Relaxed structures from a DFT study of Te on Si's site at the perfect screw dislocation in Si (Fd-3m)

They can include metastable forms and reference structures, such as a clean host or a free molecule. Learned potentials proposed many of the starting structures, and made any amorphous part.

The defect in the dipole's cell (Si575Te, charge +1, net moment 1 μB), relaxed in r2SCAN:
576
Lattice="20.3435 -18.8596 1.9249 19.8426 18.8596 -1.9245 0 0 15.3992" pbc="T T T"
Si 28.891 9.814 -0.954
Si 13.287 8.962 -0.693
Si 26.657 9.072 -0.736
Si 13.279 6.607 -0.629
Si 15.505 9.77 -0.552
Si 24.412 13.012 -0.574
Si 17.762 5.876 -0.463
Si 24.438 5.925 -0.534
Si 19.979 6.683 -0.453
Si 19.974 9.039 -0.493
Si 22.194 9.846 -0.535
Si 15.509 12.127 -0.517
Si 22.19 12.204 -0.482
Si 17.726 12.932 -0.441
Si 17.788 3.522 -0.325
Si 17.707 15.287 -0.307
Si 19.916 16.105 -0.286
Si 13.566 -0.454 0.046
Si 15.73 0.362 -0.034
Si 32.509 0.354 0.018
Si 39.071 0.389 0.014
Si 19.856 18.456 -0.037
Si 5.598 0.441 0.083
Si 24.64 -3.506 0.388
Si 13.502 -2.812 0.358
Si 5.487 2.786 0.359
Si 34.542 3.487 0.41
Si 26.86 -2.698 0.535
Si 28.759 0.563 0.46
Si 11.318 -3.702 0.643
Si 32.326 2.682 0.56
Si 7.719 3.508 0.608
Si 11.306 -6.021 0.719
Si 7.711 5.883 0.701
Si 29.15 -6.668 0.835
Si 30.014 6.673 0.853
Si 30.022 9.032 0.924
Si 9.055 -6.686 1.045
Si 9.926 6.65 1.047
Si 9.928 9.013 0.966
Si 31.373 -5.924 1.191
Si 27.76 6.013 1.172
Si 12.166 9.747 1.192
Si 25.544 9.854 1.235
Si 31.371 -3.554 1.282
Si 12.203 2.676 1.347
Si 27.745 3.695 1.251
Si 14.41 5.84 1.341
Si 25.545 12.217 1.3
Si 6.764 -2.664 1.38
Si 16.631 6.643 1.437
Si 23.32 6.709 1.4
Si 16.628 9 1.388
Si 23.317 9.066 1.371
Si 18.848 9.805 1.431
Si 14.388 12.904 1.399
Si 4.545 -3.486 1.502
Si 33.598 -2.801 1.544
Si 25.563 2.794 1.528
Si 14.424 3.483 1.488
Si 21.101 5.905 1.478
Si 18.843 12.16 1.477
Si 21.059 12.968 1.467
Si 10.284 -0.55 1.602
Si 18.91 2.736 1.632
Si 21.12 3.549 1.608
Si 21.032 15.321 1.609
Si 25.492 0.433 1.832
Si 33.586 -0.461 1.908
Si 16.775 -0.432 1.948
Si 23.327 -0.381 1.91
Si 2.201 0.417 1.911
Si 12.402 0.353 1.88
Si 18.979 0.385 1.893
Si 6.676 -0.34 2.03
Si 35.777 0.366 1.957
Si 19.163 -16.12 2.186
Si 21.373 -15.304 2.205
Si 21.274 -3.54 2.202
Si 16.829 -2.785 2.181
Si 23.483 -2.722 2.246
Si 21.35 -12.949 2.334
Si 19.088 -6.699 2.336
Si 21.306 -5.893 2.344
Si 14.617 -3.589 2.288
Si 35.676 2.711 2.281
Si 4.363 3.574 2.286
Si 16.891 -12.213 2.378
Si 23.569 -12.147 2.408
Si 16.879 -9.856 2.426
Si 23.567 -9.79 2.438
Si 19.1 -9.054 2.381
Si 14.631 -5.944 2.419
Si 14.669 -13.013 2.474
Si 25.79 -6.627 2.508
Si 10.153 -2.774 2.511
Si 12.414 -9.089 2.625
Si 25.786 -8.983 2.574
Si 12.417 -6.741 2.631
Si 28.04 -3.492 2.573
Si 31.153 3.504 2.586
Si 28.027 -5.862 2.696
Si 8.813 2.866 2.654
Si 31.153 5.865 2.708
Si 8.71 0.561 2.932
Si 28.748 0.61 2.922
Si 28.892 9.833 2.902
Si 7.935 -5.866 3.037
Si 11.059 5.846 3.04
Si 32.521 -6.764 3.111
Si 28.897 2.916 3.11
Si 26.65 6.736 3.149
Si 26.658 9.088 3.141
Si 7.946 -3.497 3.156
Si 30.248 -2.764 3.201
Si 11.061 3.48 3.181
Si 13.287 6.623 3.227
Si 13.286 8.981 3.161
Si 24.433 5.938 3.323
Si 15.508 9.773 3.299
Si 22.192 9.839 3.312
Si 15.507 12.129 3.333
Si 24.409 13 3.265
Si 24.442 3.583 3.445
Si 17.755 5.868 3.385
Si 19.974 6.677 3.393
Si 19.971 9.033 3.354
Si 22.189 12.196 3.365
Si 17.724 12.935 3.412
Si 34.724 -3.6 3.456
Si 3.397 -2.717 3.485
Si 15.561 2.697 3.471
Si 17.776 3.512 3.52
Si 17.704 15.291 3.546
Si 36.936 -2.788 3.561
Si 22.233 2.771 3.554
Si 19.913 16.106 3.57
Si 26.724 -0.336 3.734
Si 3.243 -0.378 3.826
Si 20.083 -0.403 3.847
Si 36.92 -0.436 3.823
Si 15.601 0.355 3.824
Si 22.266 0.421 3.813
Si 19.851 18.455 3.849
Si 13.377 -0.46 3.928
Si 5.408 0.436 3.901
Si 32.512 0.367 3.886
Si 39.113 0.386 3.858
Si 22.497 -16.093 4.104
Si 18.046 -15.338 4.149
Si 17.946 -3.57 4.121
Si 20.155 -2.754 4.096
Si 30.389 -0.543 4.124
Si 24.628 -3.489 4.232
Si 13.489 -2.803 4.207
Si 5.473 2.794 4.211
Si 18.015 -12.983 4.282
Si 24.689 -12.932 4.335
Si 20.234 -12.177 4.27
Si 20.223 -9.82 4.308
Si 22.445 -9.017 4.348
Si 15.755 -6.725 4.332
Si 22.436 -6.659 4.294
Si 17.972 -5.924 4.254
Si 26.846 -2.665 4.347
Si 34.531 3.496 4.261
Si 13.543 -12.234 4.442
Si 15.76 -9.08 4.366
Si 24.657 -5.851 4.388
Si 32.31 2.692 4.405
Si 26.911 -12.152 4.504
Si 13.541 -9.882 4.505
Si 26.911 -9.797 4.515
Si 11.258 -3.525 4.458
Si 7.658 3.683 4.494
Si 11.266 -5.899 4.555
Si 7.67 6.001 4.567
Si 29.148 -6.69 4.682
Si 30.014 6.667 4.695
Si 29.141 -9.048 4.76
Si 9.931 9.019 4.815
Si 30.019 9.027 4.769
Si 9.051 -6.664 4.904
Si 9.923 6.662 4.892
Si 31.401 -6.026 5.008
Si 27.786 5.931 5.033
Si 31.415 -3.704 5.063
Si 27.779 3.574 5.117
Si 12.164 9.756 5.057
Si 25.528 9.88 5.088
Si 6.774 -2.696 5.201
Si 12.213 2.647 5.226
Si 14.41 5.828 5.193
Si 16.629 8.996 5.239
Si 23.311 9.071 5.224
Si 25.53 12.231 5.156
Si 4.552 -3.503 5.34
Si 14.433 3.466 5.345
Si 21.092 5.91 5.329
Si 16.632 6.638 5.289
Si 23.308 6.715 5.252
Si 18.851 9.803 5.282
Si 18.848 12.16 5.325
Si 14.388 12.906 5.252
Si 21.067 12.97 5.316
Si 33.598 -2.814 5.379
Si 25.562 2.8 5.372
Si 8.691 0.531 5.453
Si 18.9 2.738 5.479
Si 21.109 3.556 5.456
Si 21.044 15.326 5.456
Si 25.616 0.452 5.641
Si 33.667 -0.457 5.715
Si 6.572 -0.373 5.735
Si 23.411 -0.372 5.747
Si 18.956 0.386 5.721
Si 16.77 -0.435 5.753
Si 2.209 0.415 5.817
Si 35.833 0.362 5.784
Si 12.3 0.322 5.876
Si 19.175 -16.123 6.035
Si 16.822 -2.785 6.022
Si 21.385 -15.312 6.053
Si 14.612 -3.593 6.133
Si 21.277 -3.533 6.055
Si 23.489 -2.715 6.098
Si 35.682 2.703 6.116
Si 4.361 3.573 6.143
Si 21.357 -12.957 6.183
Si 16.888 -12.208 6.23
Si 19.1 -9.05 6.233
Si 19.09 -6.695 6.19
Si 21.309 -5.888 6.196
Si 14.667 -13.008 6.33
Si 23.576 -12.155 6.258
Si 16.879 -9.852 6.278
Si 23.565 -9.8 6.287
Si 25.781 -6.658 6.349
Si 14.631 -5.947 6.261
Si 12.408 -9.084 6.447
Si 25.792 -9.02 6.417
Si 12.408 -6.728 6.433
Si 27.998 -3.514 6.38
Si 8.822 2.753 6.361
Si 31.124 3.493 6.435
Si 28.007 -5.878 6.533
Si 10.164 -2.883 6.505
Si 30.369 -0.588 6.628
Si 31.136 5.861 6.557
Si 28.889 9.821 6.749
Si 10.266 -0.578 6.782
Si 7.918 -5.861 6.896
Si 30.244 -2.894 6.892
Si 11.043 5.844 6.884
Si 32.517 -6.754 6.981
Si 7.917 -3.496 7.036
Si 28.895 2.807 7.028
Si 11.03 3.476 7.004
Si 26.64 6.749 6.961
Si 13.286 8.963 7.008
Si 26.651 9.092 6.971
Si 13.28 6.607 7.073
Si 15.506 9.769 7.148
Si 24.413 13.009 7.13
Si 17.763 5.875 7.239
Si 24.429 5.939 7.167
Si 19.98 6.683 7.25
Si 19.974 9.039 7.209
Si 22.195 9.845 7.167
Si 15.508 12.126 7.181
Si 22.191 12.203 7.22
Si 34.72 -3.598 7.297
Si 3.418 -2.721 7.329
Si 15.579 2.704 7.332
Si 24.435 3.585 7.289
Si 17.725 12.931 7.259
Si 36.927 -2.787 7.415
Si 22.226 2.772 7.397
Si 17.789 3.522 7.378
Si 17.705 15.286 7.391
Si 19.915 16.104 7.414
Si 32.383 0.326 7.577
Si 22.254 0.419 7.624
Si 13.568 -0.453 7.748
Si 3.379 -0.378 7.689
Si 20.057 -0.403 7.679
Si 26.605 -0.379 7.652
Si 36.879 -0.438 7.693
Si 15.732 0.363 7.669
Si 39.067 0.386 7.72
Si 19.851 18.455 7.666
Si 5.601 0.44 7.785
Si 28.717 0.565 7.802
Si 20.147 -2.753 7.943
Si 22.493 -16.092 7.967
Si 18.048 -15.337 7.991
Si 17.937 -3.566 7.97
Si 18.016 -12.984 8.128
Si 20.234 -12.179 8.115
Si 22.432 -6.667 8.143
Si 17.964 -5.921 8.104
Si 24.622 -3.511 8.078
Si 13.503 -2.811 8.059
Si 5.488 2.785 8.061
Si 34.526 3.473 8.093
Si 24.691 -12.932 8.195
Si 20.223 -9.825 8.156
Si 15.753 -9.08 8.217
Si 22.443 -9.022 8.196
Si 15.745 -6.724 8.184
Si 24.654 -5.869 8.232
Si 26.839 -2.7 8.196
Si 32.304 2.652 8.211
Si 13.527 -12.225 8.291
Si 11.319 -3.7 8.344
Si 7.719 3.508 8.308
Si 26.906 -12.134 8.403
Si 13.524 -9.861 8.351
Si 26.907 -9.784 8.392
Si 11.307 -6.019 8.42
Si 7.711 5.882 8.402
Si 29.142 -6.684 8.524
Si 30.013 6.674 8.548
Si 29.144 -9.046 8.611
Si 30.022 9.033 8.624
Si 9.055 -6.681 8.747
Si 9.926 6.65 8.748
Si 9.926 9.014 8.667
Si 31.372 -5.957 8.858
Si 31.391 -3.594 8.877
Si 27.74 3.701 8.924
Si 27.758 6.019 8.864
Si 12.162 9.756 8.891
Si 25.544 9.854 8.947
Si 12.203 2.677 9.048
Si 14.41 5.842 9.044
Si 25.545 12.217 9.007
Si 6.765 -2.665 9.081
Si 16.631 6.644 9.138
Si 23.32 6.711 9.107
Si 16.627 9 9.09
Si 23.317 9.068 9.076
Si 18.847 9.805 9.133
Si 14.385 12.907 9.096
Si 4.547 -3.488 9.205
Si 33.594 -2.818 9.227
Si 25.554 2.806 9.213
Si 14.424 3.485 9.19
Si 21.102 5.905 9.183
Si 18.841 12.16 9.178
Si 21.058 12.967 9.168
Si 10.285 -0.55 9.303
Si 18.912 2.736 9.337
Si 21.122 3.549 9.314
Si 21.031 15.321 9.309
Si 33.486 -0.471 9.504
Si 25.458 0.445 9.496
Si 23.302 -0.383 9.599
Si 2.199 0.416 9.613
Si 12.403 0.353 9.582
Si 18.98 0.386 9.604
Si 35.71 0.358 9.623
Si 16.776 -0.432 9.654
Si 6.679 -0.34 9.731
Si 19.161 -16.122 9.887
Si 21.372 -15.306 9.906
Si 21.271 -3.542 9.902
Si 16.829 -2.785 9.884
Si 23.479 -2.723 9.942
Si 21.348 -12.952 10.035
Si 19.086 -6.702 10.036
Si 21.304 -5.895 10.044
Si 14.618 -3.589 9.989
Si 35.657 2.704 9.968
Si 4.363 3.574 9.987
Si 16.883 -12.22 10.075
Si 23.567 -12.151 10.108
Si 16.875 -9.861 10.125
Si 23.562 -9.794 10.138
Si 19.097 -9.058 10.081
Si 14.631 -5.944 10.12
Si 14.658 -13.023 10.166
Si 25.778 -6.64 10.204
Si 27.986 -3.526 10.239
Si 10.154 -2.773 10.212
Si 28.633 0.63 10.237
Si 12.414 -9.089 10.324
Si 25.782 -8.993 10.273
Si 12.417 -6.741 10.332
Si 31.152 3.48 10.25
Si 28.018 -5.892 10.39
Si 8.813 2.867 10.355
Si 31.148 5.848 10.399
Si 8.712 0.561 10.633
Si 28.894 9.827 10.605
Si 7.935 -5.866 10.74
Si 11.059 5.848 10.741
Si 32.513 -6.751 10.808
Si 30.243 -3 10.807
Si 28.899 2.879 10.763
Si 26.664 9.071 10.848
Si 7.947 -3.497 10.858
Si 11.061 3.482 10.881
Si 13.284 6.631 10.928
Si 26.663 6.711 10.86
Si 13.28 8.992 10.864
Si 24.439 5.932 11.027
Si 15.506 9.778 10.999
Si 22.191 9.839 11.015
Si 15.502 12.134 11.033
Si 24.409 13.001 10.968
Si 24.455 3.577 11.15
Si 17.755 5.868 11.086
Si 19.974 6.677 11.096
Si 19.971 9.033 11.056
Si 22.188 12.196 11.066
Si 17.72 12.939 11.11
Si 34.719 -3.597 11.15
Si 3.397 -2.718 11.186
Si 15.562 2.696 11.172
Si 17.777 3.512 11.223
Si 17.698 15.295 11.245
Si 36.93 -2.786 11.256
Si 22.244 2.768 11.258
Si 19.909 16.108 11.268
Si 26.726 -0.342 11.356
Si 3.244 -0.378 11.525
Si 36.872 -0.434 11.503
Si 15.601 0.355 11.528
Si 22.29 0.418 11.528
Si 39.081 0.386 11.547
Si 19.838 18.458 11.536
Si 13.377 -0.46 11.63
Si 20.099 -0.403 11.555
Si 5.409 0.436 11.601
Si 32.608 0.408 11.575
Si 22.496 -16.094 11.805
Si 18.033 -15.344 11.844
Si 17.949 -3.571 11.823
Si 20.16 -2.755 11.799
Te 30.24 -0.575 11.781
Si 24.633 -3.485 11.927
Si 13.489 -2.804 11.908
Si 5.474 2.795 11.911
Si 18.007 -12.988 11.979
Si 24.689 -12.932 12.035
Si 20.229 -12.18 11.969
Si 20.221 -9.822 12.008
Si 22.444 -9.017 12.048
Si 15.754 -6.728 12.032
Si 22.437 -6.658 11.994
Si 17.972 -5.926 11.955
Si 26.857 -2.662 12.038
Si 34.526 3.489 11.958
Si 13.537 -12.243 12.137
Si 15.757 -9.085 12.066
Si 24.662 -5.85 12.087
Si 32.287 2.713 12.106
Si 26.912 -12.151 12.205
Si 13.537 -9.889 12.203
Si 26.91 -9.796 12.216
Si 11.258 -3.527 12.159
Si 7.659 3.684 12.194
Si 11.266 -5.902 12.256
Si 7.671 6.004 12.268
Si 29.146 -6.689 12.388
Si 30.022 6.645 12.396
Si 29.141 -9.048 12.462
Si 9.931 9.024 12.519
Si 30.021 9.012 12.469
Si 9.051 -6.669 12.605
Si 9.923 6.666 12.593
Si 31.398 -6.024 12.72
Si 27.81 5.869 12.735
Si 31.417 -3.697 12.791
Si 27.818 3.484 12.84
Si 12.161 9.771 12.763
Si 25.531 9.873 12.788
Si 6.773 -2.696 12.901
Si 12.212 2.647 12.925
Si 14.409 5.83 12.891
Si 16.628 8.998 12.937
Si 23.313 9.067 12.924
Si 25.532 12.227 12.856
Si 4.552 -3.502 13.041
Si 14.431 3.467 13.043
Si 21.096 5.907 13.029
Si 16.63 6.639 12.987
Si 23.314 6.709 12.955
Si 18.849 9.805 12.98
Si 18.845 12.162 13.024
Si 14.387 12.911 12.955
Si 21.064 12.972 13.014
Si 33.605 -2.817 13.082
Si 25.581 2.784 13.076
Si 8.69 0.532 13.153
Si 18.905 2.736 13.18
Si 21.116 3.552 13.158
Si 21.042 15.328 13.154
Si 25.707 0.442 13.349
Si 6.572 -0.372 13.434
Si 18.964 0.384 13.425
Si 33.643 -0.468 13.46
Si 16.776 -0.437 13.453
Si 23.473 -0.374 13.452
Si 2.201 0.416 13.509
Si 35.819 0.361 13.487
Si 12.297 0.322 13.575
Si 19.166 -16.124 13.732
Si 16.823 -2.786 13.723
Si 21.379 -15.313 13.751
Si 14.613 -3.596 13.833
Si 21.289 -3.531 13.755
Si 23.508 -2.716 13.804
Si 35.673 2.703 13.82
Si 4.36 3.575 13.841
Si 21.356 -12.957 13.882
Si 16.884 -12.213 13.929
Si 19.1 -9.051 13.933
Si 19.092 -6.695 13.889
Si 21.313 -5.887 13.897
Si 14.66 -13.011 14.029
Si 23.575 -12.153 13.957
Si 16.877 -9.855 13.977
Si 23.568 -9.796 13.987
Si 14.631 -5.95 13.96
Si 12.408 -9.091 14.147
Si 25.796 -9.012 14.118
Si 12.408 -6.733 14.133
Si 25.789 -6.647 14.052
Si 28.006 -3.487 14.098
Si 8.822 2.754 14.061
Si 28.017 -5.859 14.238
Si 10.163 -2.883 14.204
Si 31.127 3.472 14.17
Si 31.138 5.847 14.266
Si 10.265 -0.578 14.481
Si 7.918 -5.862 14.596
Si 30.257 -2.896 14.65
Si 11.042 5.844 14.583
Si 32.51 -6.734 14.705
Si 7.916 -3.497 14.735
Si 11.029 3.477 14.703
Si 26.653 6.722 14.654
Si 28.925 2.737 14.804
Si 30.478 -0.607 14.931
Si 34.716 -3.595 15.014
Si 3.415 -2.718 15.027
Si 15.579 2.703 15.028
Si 24.45 3.57 14.995
Si 36.926 -2.784 15.117
Si 22.236 2.766 15.097
Si 22.288 0.414 15.324
Si 3.374 -0.375 15.383
Si 20.08 -0.404 15.376
Si 26.682 -0.379 15.409
Si 36.884 -0.435 15.395
Si 20.153 -2.753 15.642
Si 22.492 -16.09 15.664
Si 18.043 -15.339 15.69
Si 17.942 -3.565 15.668
Si 18.015 -12.984 15.827
Si 20.233 -12.179 15.814
Si 22.437 -6.664 15.844
Si 17.965 -5.921 15.803
Si 24.691 -12.929 15.894
Si 20.224 -9.824 15.855
Si 15.753 -9.082 15.917
Si 22.445 -9.02 15.896
Si 15.746 -6.725 15.883
Si 24.659 -5.863 15.936
Si 13.528 -12.231 15.996
Si 26.906 -12.129 16.103
Si 13.524 -9.866 16.052
Si 26.91 -9.777 16.093
Si 29.145 -9.034 16.313
